Calculations on an O vacancy with added H near the interface of orthorhombic Hf0.5Zr0.5O2(100) on amorphous SiO2 (in o-Hf$_{0.5}$Zr$_{0.5}$O$_2$, 0.7 Å away from interface 1) with TASK (remark: one site in one model; shallow levels aren't counted; the passivant doesn't stay bonded at the defect; includes a wider rearrangement of the stack; its depth differs with its charge) yield a q$_{stable}$ at E$_F$ = E$_{VBM}$ of orthorhombic Hf$_{0.5}$Zr$_{0.5}$O$_2$ of 3 e and a favoured charge state with the Fermi level at the conduction band edge of orthorhombic Hf$_{0.5}$Zr$_{0.5}$O$_2$ of 0.00 e.